Calculated properties

DFT (PBEsol) run on Hf2ScRh2In3 in Ama2 (remark: doubtful) finished: mixing enthalpy with respect to P-62m Hf3Rh2In3 and P-62m Sc3Rh2In3 = -2.870 meV atom⁻¹